r2SCAN+rVV10 predicts that NH4Sn(SO4)F(100) (space group P21/c) (terminated by F (out of HSF), with Sn, H, O, NHO2, HS (out of HSF) and H beneath) has a surface energy of 0.36 J/m². r2SCAN predicts that AgInW2O8(100) (space group P2/c) (terminated by a half-occupied layer of Ag, with O beneath) has a surface energy of 0.62 J/m².